brownmillerite In2Sr2O5, uniaxially strained by -0.8% along [100] / TPSS (remark: doubtful) / reciprocal of the direction-averaged inverse hole effective mass 0.756 mₑ
ordered Ge0.2Si0.8C (R3m) / GFN1-xTB (tight binding) / reciprocal of the direction-averaged inverse hole effective mass 1.028 mₑ / G_VRH 129.6 GPa / E_VRH 318.8 GPa / elastic constant C11 384.2 GPa / elastic constant C12 119.8 GPa
NbTaNa2O6 (R3) / GGA-PBE (remark: doubtful) / reciprocal of the direction-averaged inverse hole effective mass 3.382 mₑ
YLaO3 (P3m1), +4.5% (10-10) biaxial strain, out-of-plane dimension fixed / GGA-PBE (remark: doubtful) / reciprocal of the direction-averaged inverse hole effective mass 2.221 mₑ